DFT results

ordered In0.5Ga0.5As(11-20) surface (R-3m), 9.6 Å thick film by DFT-LDA (remark: doubtful: it includes the strain energy of another functional's geometry) → γ_surf 0.61 J/m²
AgInSTe (Cc) by HSE06 hybrid DFT → minimum interatomic distance 2.500 Å
ordered ZnS0.4Se0.2Te0.4 (Cm) by PET-MAD-S 1.6 (machine-learned potential) → B_0 59 GPa
Y3RhPd2Sn3 (P31m), germanium substituting for tin (Ge_Sn), sublattice concentration 1/9 by HSE06 hybrid DFT → energy of substitution 0.19 eV